Computed values

hydroxylated monoclinic HfO2(-111), with 2.3 terminal OH and 2.3 bridging OH per nm², RuO4 adsorbed, 1.31 nm² cell | r2SCAN+rVV10 | shortest O–Hf distance between the molecule and the surface (O in the molecule, Hf in the surface) 2.14 Å | shortest Ru–O distance between the molecule and the surface (Ru in the molecule, O in the surface) 2.14 Å | maximum relative elongation of the molecule's Ru–O bonds on adsorption 7 % | Bader net charge of the adsorbate -0.32 e